Simulation summary

Compound; Space group; Theory; Mean density of states in a window of roughly ±0.4 eV centred on E_F [states/eV per atom]; Spin polarisation in the vicinity of the Fermi level [%]; Largest on-site spin moment [μB]
CoRu; P-3m1; HSE06 hybrid DFT; 0.443; -37.34; 2.308